First-principles data

At the r2SCAN meta-GGA level, the (110) surface of AgPdO3 (Cmmm) (slab: large) shows an adsorption energy of OOH by r2SCAN of 3.86 eV.